Calculated properties

When amorphous 71Nb2O5·29Bi2O3 is calculated with r2SCAN+rVV10 (remark: a learned potential made the glass), the Cahill minimum lattice thermal conductivity at 300 K is 0.69 W/m-K, the high-temperature minimum thermal conductivity (Cahill model) is 0.73 W/m-K, the longitudinal sound speed c_L is 3.84 km s⁻¹ and the S-wave velocity is 2.12 km s⁻¹.